Simulation summary

Within LDA, a (111) film of Ti6In2N (around 10 Å in thickness, indices relative to the ordered structure's axes, outermost In exchanged for Fe) is found to have a net magnetization of 0.1 μB/atom.

monoclinic KFeAgF6 (space group No. 5) was studied in HSE12, where its net magnetization equals 0.4 μB/atom.

tetragonal SrCuMnGe2 (space group No. 119) was studied in HSE06, where its net magnetization equals 0.8 μB/atom.

tetragonal MnCrPt6 (space group No. 123) was studied in r2SCAN, where its net magnetization equals 0.9 μB/atom.

Within r²SCAN+rVV10, a (11-20) slab of trigonal NaMgCuF6 (space group No. 149) (10.3 Å slab) (remark: doubtful: the run may have ended in a false, metastable or unconverged electronic or spin state) is found to have a net magnetization of 0.1 μB/atom.

Within optPBE-vdW, a (001) film of CeSbTe (roughly 9 Å in thickness, outermost Te sites occupied by S) is found to have a net magnetization of 0.3 μB/atom.

Within PBEsol, a (1 0 0) slab of tetragonal CoPt4Ni4 (space group No. 139) (11.9 Å slab) is found to have a net magnetization of 0.7 μB/atom.

A (110) film of Ti4IrCu (roughly 8 Å in thickness, outermost Cu sites occupied by Li) was studied in PBEsol, where its net magnetization equals 0.2 μB/atom.

Within LDA, a sheet of monoclinic MnAsSe4 (space group No. 12) (1-layer slab) is found to have a net magnetization of 0.4 μB/atom.

A (1 1 0) slab of tetragonal Ti5Mn4Cu (space group No. 123) (8.4 Å slab) was studied in r2SCAN (remark: doubtful), where its net magnetization equals 0.6 μB/atom.

A (11-20) slab of rhombohedral LiCrSe2 (space group No. 166) (3.7 Å slab) was studied in PBEsol+U+SOC, where its net magnetization equals 0.8 μB/atom.

Within HSE12, a (1 1 0) slab of cubic Cs2KCrBr6 (space group No. 225) (11.8 Å slab) is found to have a net magnetization of 0.3 μB/atom.

Within PBEsol, trigonal LiMnIrO6 (space group No. 149) (remark: doubtful: a reported test of magnetic order or of stability may not show what is said of it) is found to have a net magnetization of 0.1 μB/atom.

Within PBEsol, orthorhombic LuFeO3 (space group Pnma) is found to have a net magnetization of 0.5 μB/atom. Experiment gives it a saturation moment per atom of 0.0108 μB (orthoferrite, in a saturating field, weak ferromagnetic moment of canted antiferromagnet).

Within BEEF-vdW, tetragonal Cr2CoB2 (space group No. 127) is found to have a net magnetization of 0.1 μB/atom.

TiCo5 (space group Cmmm) was studied in r2SCAN (remark: doubtful), where its net magnetization equals 1.1 μB/atom.

AlCoNiAg (space group Pmmm) was studied in r2SCAN, where its net magnetization equals 0.3 μB/atom.

Within r²SCAN+SOC, tetragonal WRhNi6 (space group No. 139) is found to have a net magnetization of 0.3 μB/atom.

tetragonal Fe3Ni4Al (space group No. 139) was studied in PBEsol, where its net magnetization equals 1.1 μB/atom.

Within sX-LDA, tetragonal PuOI (space group No. 129) is found to have a net magnetization of 1.7 μB/atom.

Within vdW-DF-C09, a (10-10) slab of trigonal Rh7Ni2 (space group No. 162) (7.9 Å slab) is found to have a net magnetization of 0.2 μB/atom.

Within PBEsol, a (1 1 0) slab of NaCl-type plutonium monobismuthide (13.4 Å slab) (remark: not the ground state) is found to have a net magnetization of 2.6 μB/atom.

tetragonal ordered Sr0.5Ca0.5CuCl4 (space group No. 97) was studied in PBEsol, where its net magnetization equals 0.2 μB/atom.

Within LDA, a (1 1 0) slab of cubic TiVRuSn (space group No. 216) (8.9 Å slab) is found to have a net magnetization of 0.6 μB/atom.

Within r2SCAN, BaCaRu3O10 (space group Cm) (remark: doubtful) is found to have a net magnetization of 0.1 μB/atom.

trigonal IrCo3Ni2 (space group No. 156) was studied in HSE06 (remark: doubtful: the run may have ended in a false, metastable or unconverged electronic or spin state), where its net magnetization equals 1.4 μB/atom.

A sheet of monoclinic Hf2VSnSe8 (space group No. 10) (1-layer slab) was studied in r²SCAN+D3(BJ) (remark: not the ground state; doubtful), where its net magnetization equals 0.1 μB/atom.

Within PBEsol, a (11-20) slab of trigonal Co3Pt2NiSi3 (space group No. 156) (7.6 Å slab) is found to have a net magnetization of 0.2 μB/atom.

Within WC, the (110) surface of Co5Pd (space group P4/mmm) (3.6 Å film) is found to have a net magnetization of 1.6 μB/atom.

A (1 1 0) slab of orthorhombic Ni5Ge (space group No. 67) (8.1 Å slab) was studied in AM05, where its net magnetization equals 0.1 μB/atom.

TaVMo2S6Se2 (space group Pm) was studied in r²SCAN+D3(BJ), where its net magnetization equals 0.2 μB/atom.

A (0 1 0) slab of orthorhombic Co5PdNi6 (space group No. 65) (10.4 Å slab) was studied in PBEsol, where its net magnetization equals 1.1 μB/atom.